DFT-PBE predicts that Ta incorporated on the Ti sublattice (Ta_Ti) in antiperovskite CInTi3 (x_Ta = 4.17%) has a density of states within about 0.4 eV of the Fermi level of 0.716 states/eV per atom.
HSEsol predicts that trigonal Hg2S2SeZn [No. 156] has a calculated band gap of 0.32 eV.
EAM (force field) gives tetragonal Al3Co2FeNi2 [No. 107] a shear modulus (Hill average) of 47.74 GPa, a Young's modulus (Hill average) of 126.1 GPa, a highest zone-centre vibration of the computed cell of 353.1 cm⁻¹, an energy of mixing from Fe2CoNi and Al2CoNi in the P4/mmm structure of -68.21 meV/atom, a Poisson's ratio (Hill average) of 0.320 and a longitudinal speed of sound in a polycrystal of 5.448 km/s.
GW (G0W0 from PBE) predicts that SeS2 [C2] has a calculated band gap of 2.20 eV.
DFT-PBE gives Sn incorporated on the Al sublattice (Sn_Al) in trigonal AlBaHSi [No. 156] (biaxially strained by +0.5% in the ordered crystal's own (0001) plane, 1 out of 9) (remark: doubtful) a substitution energy of 0.85 eV.
MACE-MPA-0 (machine-learned potential) gives monoclinic As2O7Si [No. 14] an elastic Debye temperature of 584.2 K.
DFT-PBEsol predicts that B incorporated on the Ge sublattice (B_Ge) in tetragonal Ge2N4Si [No. 122] (substitution level 1/8) has a net spin moment of the cell of 0.999 μB and a largest spin moment on one atom of 0.082 μB.
DFT-PBE gives a free-standing 2D crystal of HfPtSe6Sn an electron affinity of 4.91 eV.
PBE0@PBE predicts that monoclinic B2Nb2OS7 [No. 8] has a calculated band gap of 1.72 eV.
DFT-PBE predicts that tetragonal CoLuMnSi2(100) surface [No. 119] (7.7 Å thick layer) has a surface energy of 2.03 J/m².
revPBE predicts that O substituting for N (site 2 of 8) in GeSi2N4 [Pm] (1 in 16) (remark: doubtful: it includes the strain energy of another functional's geometry) has a substitution energy of -0.03 eV.
DFT-PBE gives the (001) surface of ScAlO3 [C2/m] (6.4 Å film) an ionization potential of 6.26 eV.
DFT-PBE predicts that a neutral Ti antisite on the Sb site (Ti_Sb) in orthorhombic ordered Zr0.5Ti0.5AlSb [No. 22] (36-atom supercell, referenced to the pure elements) has a defect formation energy of 0.58 eV.
PBE+D3(BJ) gives a free-standing 2D crystal of monoclinic ordered WS1.5Se0.5 [No. 11] (layer count 2) an ionization potential of 5.48 eV.
DFT-PBEsol gives Zr substituting for Ti (site 1 of 2) in HfTi2NbN4 [P3m1] (1 in 8) a density of states within about 0.4 eV of the Fermi level of 0.390 states/eV per atom.
DFT-PBE gives monoclinic ordered ZnS0.6Te0.4(100) surface [No. 5] (13.4 Å thick layer) an ionization potential of 5.21 eV.